First-principles data

We ran rev-vdW-DF2 on W4SeTe7 in P3m1 (+1% biaxial strain in the (0001) plane) and found that its lattice constant a is 3.541 Å, its lattice constant c is 27.84 Å, its density is 9.381 g/cm³, its mean distance to the nearest neighbour is 2.713 Å, its shortest distance from Te to its first shell of neighbours is 2.737 Å and its longest distance from Te to its first shell of neighbours is 2.745 Å.
When ZrTaNb2N4 in Pmm2, orthorhombic (ε_biax = -2% in the (001) plane) is calculated with r2SCAN meta-GGA, the lattice constant a is 2.952 Å, the lattice constant b is 5.459 Å, the lattice constant c is 5.296 Å, the density is 10.00 g/cm³, the mean distance to the nearest neighbour is 2.187 Å and the shortest distance from Ta to its first shell of neighbours is 2.197 Å.
When HfTiB2 in P2_1/m, monoclinic (ε_biax = -0.5% in the (001) plane) is calculated with DFT (PBE), the lattice constant a is 4.741 Å, the lattice constant b is 3.132 Å, the lattice constant c is 6.388 Å, the density is 8.687 g/cm³, the mean distance to the nearest neighbour is 2.137 Å and the shortest distance from B to its first shell of neighbours is 1.846 Å.
When Mo6GaSb in Pm-3, cubic is calculated with DFT (PBE), the lattice constant a is 5.039 Å, the density is 9.956 g/cm³ and the mean distance to the nearest neighbour is 2.553 Å.
When Na2MnCoO3 in P2_12_12_1, orthorhombic is calculated with PBE+U, the lattice constant a is 6.333 Å, the lattice constant b is 6.357 Å and the lattice constant c is 9.523 Å.
We ran DFT (PBE) on FeGeSi3 in Pnma, orthorhombic and found that its lattice constant a is 6.823 Å, its lattice constant b is 8.251 Å and its lattice constant c is 5.444 Å.
When YSc2InN4 in I-4m2, tetragonal (ε_biax = +1.5% in the (001) plane) is calculated with r2SCAN meta-GGA, the lattice constant a is 4.725 Å, the lattice constant c is 9.185 Å, the density is 5.662 g/cm³, the mean distance to the nearest neighbour is 2.248 Å, the shortest distance from Y to its first shell of neighbours is 2.364 Å and the longest distance from Y to its first shell of neighbours is 2.380 Å.
When HfTi3O8 in P2/m is calculated with DFT (PBE), the lattice constant a is 4.690 Å, the lattice constant b is 3.046 Å, the lattice constant c is 9.386 Å, the density is 5.575 g/cm³, the mean distance to the nearest neighbour is 1.990 Å and the β of the conventional cell is 90.14 °.